DFT results

When the reactant complex of the gas-phase reaction Al(CH3CH(CH3)O)(CH3)2 + Si(NH2)4 → Al(CH3)2(NH2) + Si(NH2)3(OCH(CH3)2) (singlet; second reactant: a molecular model of an amino group; surface modeled: silicon nitride) is calculated with r2SCAN-D4//ωB97X-D3(BJ) (remark: not checked against measurements), the relative enthalpy ΔH at 298 K (isolated reactants taken as zero) is -119.7 kJ mol⁻¹.

We ran r2SCAN+rVV10 on Zn single atom + V_S(top) + V_S(bottom), nearest pair, in free-standing 1T-ZrS2 monolayer (in its adsorbed configuration) (remark: this method missed its lab check) and found that its vertical distance from the sheet midplane is 1.50 Å.

When the first intermediate in the aqueous cleavage of the Si-O bond of Si(OSiH3)(OH)F-OSiH3 (a cluster model of SiO2) by H3PO4 (3 further explicit waters, etchant at 1 mol/L, associative path; at this point: adduct) is calculated with B3LYP-D4/C-PCM, the r(Si–O_leaving) is 1.681 Å.

When a complex of a Si-on-Zr substitution and a C-on-O substitution in monoclinic ZrO2 (space group P21/c) (charge +4, at a 3-fold site of O, C1 symmetry, local vibrational mode: the 2nd highest of 3, mainly a stretch of O-C) is calculated with r²SCAN, the mode kinetic energy fraction on the defect C is 0.67 and the mode kinetic energy fraction on O at 1.30 Å from the defect's C is 0.31.

We ran transition-state theory on ωB97M-V//r2SCAN+rVV10 with a CCSD(T) cluster correction on the reaction OH* + EtSH → SEt* + H2O (surface group's replacement) on amorphous SiO2 with an areal OH density of 4.1 groups/nm² (1.45 nm² slab cell) (remark: not checked against measurements; one patch of a glass that a learned potential made) and found that its decadic logarithm of the rate per available site in 1/s, from the gas phase over the barrier, at 1 Torr and 100 °C is -18.7, its decadic logarithm of the rate per available site in 1/s, from the gas phase over the barrier, at 1 Torr and 200 °C is -14.7, its decadic logarithm of the rate per available site in 1/s, from the gas phase over the barrier, at 1 Torr and 300 °C is -12.0, its decadic logarithm of the rate per available site in 1/s, from the gas phase over the barrier, at 1 Torr and 400 °C is -10.2, its log₁₀ of the first-order rate constant for reaction from the adsorbed state, in s⁻¹, at 100 °C is -16.1 and its log₁₀ of the first-order rate constant for reaction from the adsorbed state, in s⁻¹, at 200 °C is -10.3.

We ran r2SCAN+rVV10 on pseudomorphic Re on Fe(100) and found that its coherency strain relative to fcc (100) with the same volume per atom (tensile positive) is 4.1 %.

When a freestanding HfO2 membrane with (112) faces and 8 cation layers, derived from the tetragonal P42/nmc polymorph (clean surfaces, biaxial strain ε = -1.5%, indices of the 3.6 × 3.6 × 5.2 Å bulk cell) is calculated with LDA on r2SCAN+rVV10 geometries (remark: not checked against measurements; it may have no barrier to the lower form; only metastable), the surface energy γ (mean of both faces, relative to the equally strained crystal) is 1.91 J/m2, the energy with respect to strain-free monoclinic bulk (P21/c) is 641.4 meV per cation and the magnitude of the vacuum-level offset between the two faces is 0.00 eV.

When Sn migration by the vacancy mechanism in CoSi2 (space group Fm-3m) (on Si's site, paired with a vacancy of Si) is calculated with PBEsol on r2SCAN geometries (remark: the same calculation in r2SCAN missed its lab check; a structure wasn't relaxed in its final electronic state), the Q at fixed vacancy concentration is 1.02 eV.

We ran r2SCAN ΔSCF on r2SCAN+rVV10 geometries on a surface Mo atom (bonded to 10 Mo, and to O of the adsorbate; 0.1 Å above the adsorbate-free surface's top heavy atom; one of 4 alike) beside reacted Si(nPr)(OMe)3 (split into C5H13O2Si (on Mo) and CH3O (on Mo)) on Mo(110) (clean surface) (surface coverage 0.65 nm⁻²) (remark: its lab check passed, but had no case like this; other products may be lower) and found that its BE(Mo 3d5/2) relative to the Fermi edge with single-line experimental calibration is 227.79 eV, its Mo 3d5/2 chemical shift referenced to the substrate's own Mo 3d5/2 line is -0.11 eV, its initial-state contribution to the Mo 3d5/2 core-level shift relative to the substrate peak is 0.05 eV and its final-state contribution to the Mo 3d5/2 core-level shift relative to the substrate peak is -0.16 eV.

When an O atom (of a hydroxyl; neighbours In at 2.18 Å (which has 5 O), In at 2.20 Å (5 O), Zn at 2.45 Å (4 O); H at 0.990 Å; 0.99 Å from the defect) at an O vacancy holding two H (charge +2; as one H on metal and a hydroxyl; the missing O was bonded to 2 In and 2 Ga; nearest metals Ga at 1.8 Å, In at 2.0 Å, Ga at 2.4 Å, In at 2.6 Å and In at 3.7 Å) in amorphous InGaZnO4 (cooled at 270 K/ps) is calculated with LAK ΔSCF on r2SCAN geometries (remark: a learned potential made the glass; without the cell's charged background, about 0.2 eV higher per unit of positive charge), the core-electron binding energy shift ΔCEBE of O 1s from the O mean in the defect-free film is 1.60 eV.

When the antiphase domain boundary on (110) in AlP (space group F-43m) (with a lateral rigid-body shift off the ideal structure, periodically repeated every 29 Å) is calculated with r²SCAN (remark: not checked against measurements), the calculated BGN is 0.719 eV, the ΔE_VBM (E_VBM minus that of the perfect crystal) is 0.646 eV and the ΔEc relative to the perfect crystal (positive = higher in energy) is -0.073 eV.

When Mo substituting for Ta at the (112) coherent twin boundary in Ta (space group Im-3m) (translated along the interface relative to the ideal geometry) is calculated with r²SCAN (remark: not checked against measurements), the segregation energy at the site closest to the fault plane (negative = bound) is 0.265 eV and the segregation energy at the lowest-energy site near the fault (negative = bound) is -0.003 eV.

We ran rev-vdW-DF2 on the reaction COH* → OH* + C* on Mo/Si-terminated tetragonal MoSi2(110) (remark: not checked against measurements) and found that its ΔEr (each adsorbed species calculated separately) is -0.74 eV.

When the aqueous cleavage of the Hf-O bond of Hf(OH)3-OAl(OH)2(H2O) (a cluster model of doped or mixed HfO2) by H2O2 (keeping its O-O bond) (3 further explicit waters, etchant at 1 mol/L, a path on which the metal first binds the new group) is calculated with r2SCAN-D4/SMD//B3LYP-D4 (remark: this method missed its lab check; includes the metal's uptake of water; the metal may hold too few waters; forms with a further bridge, which can be much lower, were left out), the G(reactant complex) − G(separated reactants) at 25 °C is -82.4 kJ mol⁻¹, the first transition-state free energy referenced to the reactants at infinite separation (hafnium–oxygen bond formation, 25 °C) is -37.8 kJ mol⁻¹, the Gibbs energy change at 25 °C from the separated reactants to the first intermediate (bond uncleaved, metal bearing a new group other than water) is -70.3 kJ mol⁻¹, the G(TS2) − G(separated reactants) for H transfer at 25 °C is -63.1 kJ mol⁻¹, the ΔG(separated reactants → Int2) at 25 °C, with the bond still intact and a new ligand other than water on the metal is -97.1 kJ mol⁻¹ and the Gibbs energy ΔG at 25 °C of the third TS referenced to the separated reactants (Hf–O bond formation accompanied by 3 hydrogen transfers) is -79.9 kJ mol⁻¹.

When Ru(EtCp)2 adsorbed on hydroxylated α-Al2O3(0001), with 15.3 bridging OH per nm² (coverage 0.73 per nm², intact) is calculated with r2SCAN+rVV10 (remark: not checked against measurements), the E_ads (negative for stable adsorption) is -1.03 eV.

When hydrogen atoms randomly occupying nitrogen lattice sites in Ta2N (space group P-3m1) (defect-to-lattice-site ratio 12.1:100, corresponding to 36% of the nitrogen positions) is calculated with GGA-PBEsol (remark: a cell changed shape, which a film might not allow), the closest H···H contact is 2.71 Å, the shortest H–N distance is 2.82 Å, the shortest H–Ta distance is 1.96 Å, the closest N···N contact is 2.94 Å, the shortest N–Ta distance is 2.08 Å and the closest Ta···Ta contact is 2.73 Å.

We ran HSE06-D3//r2SCAN+rVV10 on RuCpEt(CO)2 adsorbed on Si(100)-(2×1), with one Cl on each dimer atom (undissociated, 0.85 molecules/nm²) (remark: not checked against measurements) and found that its E_ads (negative for stable adsorption) is -0.52 eV.

We ran r²SCAN on V_O defect in the interface region of Al2O3 on GaN(0001) (4.8 Å into the amorphous Al2O3 from interface 1, the Ga face, (0001), of GaN against Al2O3, total charge 0, reaction: the O vacancy + H2 → 2 H on its cations) (remark: one path at one site in one model; only H's modes are counted; not checked against measurements) and found that its forward-barrier shift from zero-point motion with hydrogen is -0.053 eV, its ZPE correction to the forward barrier (D) is -0.038 eV, its ZPE(transition state) − ZPE(final state) for hydrogen is -0.063 eV, its zero-point vibrational energy correction to the reverse activation barrier, deuterium isotope is -0.044 eV, its ΔE_ZPE (reaction, H) is 0.009 eV and its ΔE_ZPE (reaction, D) is 0.007 eV.

We ran rev-vdW-DF2 on an adatom of S on the S face on free-standing monolayer MoSSe (Janus 2H) (remark: not checked against measurements) and found that its binding energy of the free neutral atom to the sheet (positive if bound) is 2.13 eV.

When the gas-phase dissociative ionization e⁻ + AlCl2(OiPr) → AlCl(OiPr) + Cl⁺ + 2 e⁻ is calculated with B2GP-PLYP-D3(BJ)//ωB97X-D3(BJ) (remark: not checked against measurements), the thermochemical threshold at 0 K is 17.86 eV.

We ran rev-vdW-DF2//r2SCAN+rVV10 on the reaction C4H12NOSi* + H2 → C4H13NOSi + H* at a full inhibitor layer of bis(dimethylamino)dimethylsilane (bound by SiMe2(NMe2)2 + H* → SiC4H12N* + C2H7N; 3.1 per nm²) on a-Ta2O5 slab with 4.7 surface OH per nm² (lateral cell area: 1.27 nm²) (remark: r2SCAN+rVV10 missed its lab check on layers' densities and losses; an unconfirmed saddle; one patch of a glass that a learned potential made; the slab has a lower form) and found that its surface reaction barrier starting from the adsorbed state is 1.66 eV and its apparent activation energy relative to the separated reactants is 1.62 eV.

When bulk diffusion of Re in fcc Ir is calculated with r²SCAN (remark: this method missed its lab check; not relaxed in its magnetic state), the relative energy of the substitutional Re–vacancy pair on Ir sites, referenced to the most stable Re state there is 1.61 eV.

We ran rev-vdW-DF2 on the reaction CH3F* → CH3* + F* on Si-terminated TaSi2(10-12) (remark: this method missed its lab check) and found that its forward activation barrier from the adsorbed reactant is 0.74 eV and its ETS − E(gas-phase reactant) is 0.53 eV.

We ran optB88-vdW//r2SCAN+rVV10 on the reaction [C4H10N]H* + RuO4 → [C4H10N]ORuO2(OH)* at a full inhibitor layer of butylamine (bound by BuNH2 → C4H11N*; 1.7 per nm²), less one molecule per cell, on non-crystalline Si3N4 with 4.3 surface NH2 and 4.3 surface NH per square nanometer (lateral cell area: 1.16 nm²) (remark: not checked against measurements; its edge-sharing tetrahedra may be unusually reactive; one patch of a glass that a learned potential made; the slab has a lower form) and found that its ΔEr for forming the adsorbed products from the non-interacting reactants is -1.93 eV.

We ran DD-PBE0 on an interstitial O2 molecule in amorphous In-Ga-Zn oxide (In:Ga:Zn = 1:2:1) (EF = E_CBM, with respect to O2(g), site bordering a void, geometry at charge 0: spin-triplet O2, both O atoms without metal bonds) (remark: a learned potential made the glass; not checked against measurements, and a related check on crystals missed; without dispersion; one site in one model; includes a lasting rearrangement of the glass) and found that its energy of formation for charge state -2 is -1.78 eV.

We ran TASK on interstitial H atom in the vicinity of the a-HfO2/a-InGa3Zn2O8 interface (amorphous InGa3Zn2O8 layer, 0.2 Å away from interface 1, bonded to 1 oxygen when the charge is +1, and to 1 hafnium and 1 zinc when it is -1) (remark: one site in one model; a metastable level in HSE06; the same calculation in HSE06 missed its lab check) and found that its trap energy ET − EV for the 0/-1 transition, with respect to the a-InGa3Zn2O8 valence band is 1.41 eV.

When the recoil ejection of GeCl from the surface of (2×1)-reconstructed germanium (100) surface with one chlorine atom bonded to each dimer atom (center-of-mass impulse on GeCl along the outward normal, with its Ge atom 2.03 Å below the highest atom and 3 Ge-Ge bonds to the substrate, cell area 1.28 nm², T = 0 K) is calculated with r²SCAN, the mean length of its Ge-Ge bonds to the surface (before the kick) is 2.47 Å, the Ge-Cl bond length within the group (before the kick) is 2.16 Å and the initial net Bader charge of the group is -0.01 e.

We ran GGA-PBEsol on Re segregated to the coincidence interface between Mo(110) and TiN(001) (1 solute per 0.84 nm², 12:10 surface unit cell match, twist angle 26.2°, TiN strain -1.9% and -4.1%) (remark: not checked against measurements; an idealized interface, with no sites tried inside the TiN) and found that its impurity segregation energy from substitutional solution in bulk molybdenum, energetically most favourable site (negative if bound) is -0.24 eV.

We ran r²SCAN on the Cl atom at a Σ9 [1-10] asymmetric tilt boundary with (111)/(-1-15) boundary planes in fcc Cu (one impurity atom per 1.00 nm²) (remark: only its sign was checked against measurements) and found that its Rice-Wang change in work of separation per solute atom, solute at its most stable site on either fracture surface (negative if embrittling) is -3.34 eV and its Δ(2γ_int), solute at its most stable site on either fracture surface is -0.54 J/m2.

When the reaction AlHCl* → AlH* + Cl* on Al-terminated Al3Ta(110) is calculated with rev-vdW-DF2 (remark: this method puts whole depositions too far uphill), the ΔEr (each adsorbed species calculated separately) is 0.46 eV.

When a 5-layer stack of MoS2 in AbA CaC AcA CaC AcA stacking (sites lettered from the bottom, anions in capitals) is calculated with rev-vdW-DF2 (remark: not checked against measurements), the interlayer distance between the facing atomic planes of layers 1 and 2 from the bottom is 3.018 Å, the interlayer distance between the facing atomic planes of layers 2 and 3 from the bottom is 3.041 Å, the interlayer distance between the facing atomic planes of layers 3 and 4 from the bottom is 3.041 Å and the interlayer distance between the facing atomic planes of layers 4 and 5 from the bottom is 3.042 Å.

We ran RPBE//r2SCAN+rVV10 on the etch step XeF2(g) → F (on 3 Ag) + XeF (on 2 Ag) (XeF2 breaking its Xe-F bond) on Ag (111) surface, no adsorbates (lateral cell area of 1.15 nm²) (remark: not checked against measurements) and found that its energy change from the separated reactants to the product is -0.86 eV.